DFT results

* TiSi2-type Al2Ru, Cd substitutional on Ru, 1/8 substitution: DFT (PBEsol) substitution energy 4.19 eV
* CaMg5La4 (space group P4/mmm), (101) surface, 15.4 Å film: DFT (PBEsol) density of states within about 0.2 eV of the Fermi level 1.103 states/eV per atom
* BaI2O6 (110) surface (space group C2/c, no. 15), thickness t = 12.3 Å: r²SCAN+D3(BJ)-ATM electron affinity 2.42 eV
* Sn2GeS2Se4, Bi substitutional on Sn in a sheet, 7.14% Bi substitution: PBEsol+D3(BJ) (remark: doubtful) work function 5.99 eV
* D019 SnTi3, Bi substitutional on Sn, 1/6 substitution: r2SCAN meta-GGA density of states within about 0.4 eV of the Fermi level 1.138 states/eV per atom
* Pb4S2SeTe (space group Pm, no. 6), Sb substitutional on S (site 1 of 2), 1/8 substitution: HSE06 hybrid DFT calculated widest gap near the Fermi level 0.516 eV, calculated gap between filled and empty levels 0.000 eV
* Ga3PtFe2U3 (space group P-6, no. 174): DFT-LDA (remark: doubtful) volume 16.1 Å³ per atom
* TcKRb2O4 (100) surface (space group I-4, no. 82), thickness t = 6.3 Å: WC electron affinity 1.77 eV
* LaZr2Ir2 (space group I4/mmm), (100) surface, 6.8 Å film: HSE06 hybrid DFT work function 3.57 eV
* Ba4Rb3CsAs2Sb2 (space group I4mm, no. 107): GW (G0W0 from HSE06) calculated band gap 1.52 eV
* Ga2Al2InAu3Ca2 (space group I212121, no. 24): DFT (PBEsol) density of states within about 0.4 eV of the Fermi level 0.401 states/eV per atom, energy of mixing from Ca2Au3InGa4 and Ca2Au3InAl4 in the P-4m2 structure -0.636 meV/atom
* AsSe2, 2D sheet: r2SCAN meta-GGA electron affinity 4.09 eV
* Ni4PdFe4Mn (space group P4mm, no. 99): SevenNet-0 (machine-learned potential) elastic constant C44 83.10 GPa, Poisson's ratio (Hill average) 0.356
* Mo3TiS5Se3 (space group Cm, no. 8): GFN1-xTB (tight binding) (remark: doubtful: it relaxed to a cell whose proportions differ from the given one's by over 8%) density of states within about 0.4 eV of the Fermi level 0.454 states/eV per atom
* PtHfS2Se2 (space group P-3m1, no. 164), Br substitutional on Se, 1/8 substitution: DFT-LDA calculated widest gap near the Fermi level 0.604 eV, calculated gap between filled and empty levels 0.000 eV
* Ga2InBAs4 (space group R3m, no. 160), Hg substitutional on In, 1/4 substitution: HSE06 hybrid DFT density of states within about 0.4 eV of the Fermi level 0.076 states/eV per atom
* Ca2BaAs2O8 (space group R-3, no. 148), neutral As vacancy defect, vs. pure elements, 26 atoms/cell: r2SCAN meta-GGA (remark: doubtful: the cell, or its vacuum, may be too small for this result) defect formation energy 9.30 eV
* CoRuBaO5 (space group C2/c, no. 15): WC (remark: doubtful) calculated band gap 0.00 eV
* Ga2Hf5Sb (space group Fmmm, no. 69), neutral native Hf interstitial, 32 atoms per supercell: HSE06 hybrid DFT density of states within about 0.4 eV of the Fermi level 0.631 states/eV per atom
* TaHfSi (space group P4/mbm, no. 127): DFT (PBEsol) elastic Debye temperature 402.1 K
* InCuAgMg (space group F-43m, no. 216), Zn substitutional on In, 1/8 substitution: HSE06 hybrid DFT (remark: doubtful: it includes the strain energy of another functional's geometry) substitution energy -0.07 eV
* Nb3Ir (space group Pm-3n), Pt substituting for Ir, 12.5% Pt: r2SCAN meta-GGA lattice constant a 5.152 Å, mean distance from the doped site to its 12 nearest neighbours 2.898 Å, change in volume per atom 0.199 %
* Cs5H4Br (010) surface (space group C2/m, no. 12), thickness t = 9.1 Å: r2SCAN meta-GGA electron affinity 0.47 eV
* MnBaPF (100) surface (space group P4/nmm, no. 129), thickness t = 7.9 Å: r²SCAN+rVV10 calculated band gap 0.00 eV
* Ir4CaSi2 (001) surface (space group P42/mnm, no. 136), thickness t = 9.6 Å: DFT (PBEsol) surface energy 2.37 J/m²
* InFrO2 (space group I-42d, no. 122): r²SCAN+rVV10 energy of formation -1.69 eV per atom
* Zr2HfY4O12 (space group P-1, no. 2): SevenNet-l3i5+D3(BJ) (machine-learned potential) volume 13.3 Å³ per atom
* NbK2Cl6 (10-10) surface (space group P-3m1, no. 164), thickness t = 11.9 Å: DFT (PBEsol) surface energy 0.11 J/m²
* MgBa2AsSb (100) surface (space group Cmc21, no. 36), thickness t = 7.1 Å: HSE06 hybrid DFT ionization potential 3.76 eV
* Ir6MoTa5 (space group Pm, no. 6): MACE-MPA-0 (machine-learned potential) bulk modulus 278 GPa
* PdPt4Fe5 (101) surface (space group P4/mmm, no. 123), thickness t = 10.6 Å: DFT (PBEsol) net moment 1.67 μB per atom
* Au4Ti3 (space group I4/mmm, no. 139): PBEsol+DMFT largest lasting moment of a d shell in the paramagnet 0.458 μB, largest instantaneous moment of a d shell 1.699 μB, mass enhancement of the quasiparticles 1.365